crystal  space group  system  theory  remark  surface energy γ [J/m2]
La2Ir2Ni  Immm  (100) surface, 8.5 Å film  BLYP  -  1.17
(11$\bar{2}$0) CaZnAsH surface  R$\bar{3}$m, rhombohedral  10.2 Å film  mBEEF  doubtful: it includes the strain energy of another functional's geometry  0.65
(110) B19 TiPt surface  Pmma, orthorhombic  7.1 Å film  PET-MAD-S 1.6 (machine-learned potential)  -  1.79
CdSe (cadmium selenide)  P4$_2$/mnm, tetragonal  (001) surface plane, 8.6 Å film  HISS  doubtful: it includes the strain energy of another functional's geometry  0.37
RuRh2  P-3m1  (11-20) surface, 6.7 Å film  PET-MAD-S 1.6 (machine-learned potential)  -  2.76
(100) CoNi$_4$Al$_5$ surface  C2/m, monoclinic  11.7 Å film  r2SCAN  -  2.13
LaYO$_3$ (lanthanum yttrium oxide)  P6/mmm, hexagonal  (10$\bar{1}$1) surface plane, 8.1 Å film  HSE12  doubtful: it includes the strain energy of another functional's geometry  0.74
(110) Ti$_2$Rh surface  I4/mmm, tetragonal  10.7 Å film  PET-OMat-S (machine-learned potential)  -  1.86
(11$\bar{2}$0) ordered Sc$_2$Ga$_{0.5}$Al$_{0.5}$N surface  P$\bar{6}$m2, hexagonal  6.4 Å film  HISS  doubtful: it includes the strain energy of another functional's geometry  1.55
(11$\bar{2}$0) ordered Mg$_{0.5}$Hg$_{0.25}$Zn$_{0.25}$Te surface  P3m1, trigonal  11.2 Å film  PBEsol  -  0.25
(101) Pt$_4$NiAu surface  P4/mmm, tetragonal  10.7 Å film  mBEEF  doubtful: it includes the strain energy of another functional's geometry  1.46
(100) ScCuOS surface  P4/nmm, tetragonal  12.6 Å film  SevenNet-l3i5+D3(BJ) (machine-learned potential)  -  1.25
HfNiAuAl  P-3m1  (10-10) surface, 3.7 Å film  r2SCAN  -  2.24
(101) WCo$_3$Al$_2$ surface  P4/mmm, tetragonal  7.9 Å film  PBEsol  -  3.13
(100) Sc$_2$Pt$_5$Zn surface  Pbam, orthorhombic  5.6 Å film  HSE06  doubtful: it includes the strain energy of another functional's geometry  2.00
(001) Ba$_8$AuIn$_2$ surface  C2/m, monoclinic  7.6 Å film  r2SCAN  -  0.48